Calculated properties

The (10-10) surface of Ti2TlC (P63/mmc) (ending in Tl (out of Ti2Tl) over 2 Ti (out of Ti2Tl) and 2 C) was studied in r2SCAN, where its outward relaxation of surface Tl atoms relative to the slab center equals 0.13 Å.
the LaY7O12(111) surface (I212121) (terminated by 3 O, with 3 O and 3 O beneath, from the bulk band edges) was studied in HSE06, where its ionization energy equals 6.50 eV.
the ordered Sn0.5Ge0.5Te(001) surface (Pnma) (Ge-terminated, with Te beneath, from the bulk band edges) was studied in r²SCAN+rVV10, where its electron affinity χ equals 4.32 eV.
Within r2SCAN, the (10-1) surface of NbRh (P2/m) (ending in Nb over Rh and, on the other side, ending in Rh over Nb) is found to have a mean surface excess energy per unit area of 2.49 J/m^2 and an average isotropic surface stress (positive = tensile) of 1.8 N/m.
the LaAgOS(001) surface (P4/nmm) (terminated by a half-occupied layer of Ag, with S beneath, from the bulk band edges) was studied in HSE06, where its electron affinity χ equals 3.31 eV.
The (001) surface of AgFeV2O7 (P-1) (ending in O over Ag) was studied in r²SCAN+U, where its calculated electronic band gap of the surface equals 1.69 eV.
An interstitial H atom (H_i) in CdBeSe2 (Pna21) was studied in HSE06, where its ε(+1/-1) − Ev equals 1.72 eV and its Ec − ε(+1/-1) equals 1.09 eV.
The Mg–Y complex (Mg_Hf–Y_Zr) in ordered Hf0.5Zr0.5O2 (Pc) (atomically ordered alloy) was studied in r2SCAN, where its ε(-1/-3) − Ev equals 0.53 eV.
Within r2SCAN, a randomly substituted solid solution of BaNb0.25Ti0.75O3 (Pm-3m) is found to have a formation enthalpy of -3.35 eV atom⁻¹.
Within r2SCAN, the Ca5Zn3(110) surface (I4/mcm) (Zn-terminated, with 2 Ca beneath and, on the other side, Ca4Zn2-terminated, with Zn beneath) is found to have a mean surface excess energy per unit area of 0.72 J/m^2 and an average isotropic surface stress (positive = tensile) of 0.3 N/m.
the MgNiO2(101) surface (I41/amd) (MgO-terminated, with NiO beneath, from the bulk band edges) was studied in r²SCAN+U, where its ionization energy equals 5.08 eV.
the C12H12Br3N2Sb(001) surface (P-1) (Br-terminated, with 2 H beneath, from the bulk band edges) was studied in r²SCAN+rVV10, where its ionization energy equals 5.66 eV.
Interstitial Ta in β-TaON (P21/c) was studied in HSE06 (remark: further charges may be stable), where its ε(+5/+4) − Ev equals 1.16 eV, its Ec − ε(+5/+4) equals 1.99 eV, its ε(+4/+3) − Ev equals 1.54 eV, its Ec − ε(+4/+3) equals 1.61 eV, its ε(+3/+2) − Ev equals 2.16 eV and its Ec − ε(+3/+2) equals 0.99 eV.
Within r²SCAN+rVV10, the C2H7GdO8S(01-1) surface (P-1) (terminated by H (out of HO), with H (out of GdC2H2O2), O, O, H, H, H, GdC2HO2 (out of GdC2H2O2), O (out of HO) and O beneath, from the bulk band edges) is found to have an ionization energy of 6.52 eV.
The O vacancy (V_O) in CsAgO (I4/mmm) was studied in r²SCAN+rVV10 with HSE06 band edges (remark: further charges may be stable), where its emission linewidth at room temperature for electron capture by the +1 charge state equals 0.33 eV.
Within r2SCAN, the MoAl12(110) surface (Im-3) (terminated by 2 Al, with 2 Al and Al beneath) is found to have a workfunction of 4.06 eV.
the C16H12N2O5Pb(021) surface (C2/c) (terminated by H (out of PbOH2), with H (out of CH), CH (out of C2H4), C (out of C2O), a half-occupied layer of C, CH, H, CO (out of C2O), CH3 (out of C2H4), C, CH, C (out of CH), C2N, PbOH (out of PbOH2) and N beneath, from the bulk band edges) was studied in HSE06, where its electron affinity χ equals 2.26 eV.
the Ta2S(100) surface (Pbcm) (terminated by 2 S, with Ta beneath) was studied in r2SCAN, where its specific surface energy equals 1.02 J/m^2.
Within r2SCAN, a self-trapped hole polaron in trirutile ZnSb2O6 is found to have a stabilisation energy of the self-trapped state of 0.23 eV, a trap level above the valence band edge of 1.10 eV, a lattice distortion energy of 0.87 eV and a hopping barrier of 0.08 eV.
Al at the Zn position (Al_Zn) in ordered ZnGeAs1.5P0.5 (C2) (at the chemical potential limit most favorable to the defect) was studied in r²SCAN with HSE06 band edges, where its defect formation energy at mid-gap equals 0.55 eV.
the BaCoN3(001) surface (C2/m) (N-terminated, with N and Ba beneath, from the bulk band edges) was studied in r2SCAN, where its electron affinity χ equals 3.75 eV.
The (311) surface of Sr2YbReO6 (Fm-3m) (ending in Yb over O and, on the other side, ending in O over SrO2) was studied in r2SCAN, where its mean surface excess energy per unit area equals 1.30 J/m^2 and its average isotropic surface stress (positive = tensile) equals 0.5 N/m.
A (111) slab of tolovkite (IrSbS) (P213) (terminated by 3 Sb, with S beneath, from the bulk band edges) was studied in HSE06, where its electron affinity χ equals 3.38 eV.
Within r²SCAN+rVV10, Ba2GeAs2 (P21/c) is found to have a calculated E_gap of 0.68 eV.